DFT results

Crystal  System  Method  Remark  Result
hydrogen ion (H⁺, N–H bonded) at a wurtzite AlN 180° DW (wall plane (10$\bar{1}$0))  zigzag inversion domain boundary (IDB*), charge state q = +1, one defect per 185 Å² of wall  r2SCAN+rVV10  -  shortest bond length of H at its most favourable position at the domain wall 1.02 Å; Bader atomic charge of H in the minimum-energy configuration at the domain wall 0.27 e; shortest H bond length in the preferred domain 1.01 Å; Bader charge on H in the energetically favoured domain 0.23 e
a free-standing (111) film of 4 cation layers cut from rhombohedral (R3) HfO2  indexed on a 5.1 × 5.1 × 5.1 Å cell, bare, faces named by its polarization as cut  HSE06 on r2SCAN+rVV10 geometries  not checked against measurements; the film left that phase as it relaxed, and what it became depends on the search; the k-mesh can miss a band edge  ionization potential E$_{vac}$ − E$_{VBM}$ at the positively polarized surface 6.08 eV; ionization energy of the negative polar surface 7.99 eV; E$_{ea}$ (positively polarised face) 1.79 eV; electron affinity (EA) on the face with negative polarisation charge 3.70 eV; theoretical band-gap energy (counting any surface states) 4.3 eV
ZrO$_{2}$, tetragonal, S.G. P42/nmc, cation sites 9.38% Al and 9.38% V  cell and ions relaxed to zero stress, single Zr$_{26}$Al$_{3}$V$_{3}$O$_{64}$ SQS cell  HSE06  not checked against measurements; the tetragonal cell is distorted, and is tetragonal only on average  short lattice constant of the pseudocubic cell 5.017 Å; intermediate pseudocubic lattice constant 5.025 Å; longest cell edge in the pseudocubic setting 5.301 Å
gas-phase ion-pair formation e⁻ + TiCl(OMe) → Ti(OMe)⁺ + Cl⁻ + e⁻  -  B2GP-PLYP-D3(BJ)//ωB97X-D3(BJ)  not checked against measurements  0 K thermochemical threshold energy 7.85 eV